Within BLYP, AlB2GaP4 (Pm, #6) (-2.4% biaxial strain in the (100) plane) is found to have a calculated band gap of 0.70 eV.
Within r2SCAN, Ca2CdO6Te (Fm-3m, #225) is found to have a volume per atom of 13.5 Å³/atom.
Within r2SCAN, As3Ga2In (Imm2, #44) is found to have a min. optical phonon freq. at Γ (imag. as negative) of 63.40 cm^-1, an average κL at 300 K of 20.76 W m-1 K-1 and an average lattice thermal conductivity of the isotopically pure crystal at 300 K of 20.93 W m-1 K-1.
Be2MgP2 (P-3m1, #164) was studied in r2SCANh, where its calculated band gap equals 1.52 eV.
Within SevenNet-l3i5 (machine-learned potential), CNRu2W2 (I-4m2, #119) is found to have an E_f of 0.25 eV per atom.
Within EAM (force field), Mo2PtTi3 (P4/mmm, #123) (at 6 GPa) (remark: without LO-TO splitting) is found to have a highest phonon wavenumber at q = 0 (without LO–TO splitting) of 263 cm^-1.
Within mBEEF, AgHfPt2 (P4/mmm, #123) is found to have a volume per atom of 16.5 Å³/atom.
Within SevenNet-l3i5+D3(BJ) (machine-learned potential), LiRuF6 (P312) (+2.4% biaxial strain in the (0001) plane) (remark: without LO-TO splitting) is found to have a highest phonon wavenumber at q = 0 (without LO–TO splitting) of 616 cm^-1.